{"formula": "As2 Ga2 In1 N1", "sg": "Imm2, no. 44", "xc": "r2SCAN meta-GGA", "density [g/cm³]": 5.786, "mean distance to the nearest neighbour [Å]": 2.282, "lattice constant a [Å]": 3.807, "lattice constant b [Å]": 3.894, "lattice constant c [Å]": 16.19, "mean distance from the N site to its 4 nearest neighbours [Å]": 2.179}
{"formula": "ZrHfSe4", "sg": "P2/m", "xc": "r2SCAN+rVV10", "calculated band gap [eV]": 0.7}
{"formula": "Al1 Rb1 Te2", "sg": "I4/mcm, no. 140", "xc": "r2SCAN meta-GGA", "formation energy [eV/atom]": -1.0}
{"formula": "SrNi2Cd", "sg": "R-3m", "xc": "PBEsol+DMFT", "largest lasting moment of a d shell in the paramagnet [μB]": 0.094, "largest instantaneous moment of a d shell [μB]": 0.903, "mass enhancement of the quasiparticles": 1.396}
{"formula": "Cd1 Hg1 S1 Te1", "sg": "R3m, no. 160", "xc": "GGA-PBEsol", "remark": "doubtful", "lattice thermal conductivity along the c axis at 300 K [W/(m K)]": 1.219}
{"formula": "A7 Sb", "case": "+1.12% shear, axes [1-100] and [0001]", "xc": "DFT-LDA", "density of states within about 0.2 eV of the Fermi level [states/eV per atom]": 0.067, "energy relative to the unstrained cell [meV/atom]": 0.450, "shear stress [GPa]": 0.424}
{"formula": "Mn1 Ni2 Pt1", "sg": "P4/mmm, no. 123", "xc": "HSE06 hybrid DFT", "formation energy [eV/atom]": -0.5}
{"formula": "Mg2 Ni1 O3", "sg": "Immm, no. 71", "xc": "HSE06 hybrid DFT", "formation energy [eV/atom]": -2.4}
{"formula": "Co1 Si1 Ti2", "sg": "F-43m, no. 216", "xc": "r2SCAN meta-GGA", "remark": "without LO-TO splitting", "highest zone-center phonon [cm-1]": 342}
{"formula": "Ba1 Cu1 Ga1 Ge2", "sg": "I-4m2, no. 119", "xc": "PET-MAD-S 1.6 (machine-learned potential)", "formation energy [eV/atom]": -0.4}
{"formula": "Ta2Au", "sg": "P4/nmm", "xc": "HISS+SOC", "density of states within about 0.2 eV of the Fermi level [states/eV per atom]": 0.456}
{"formula": "N2 O2 S2 Se1", "sg": "C2/c, no. 15", "case": "pressurized to 0.5 GPa", "xc": "rVV10", "lowest optical phonon at the zone centre (negative if imaginary) [cm⁻¹]": 43.02}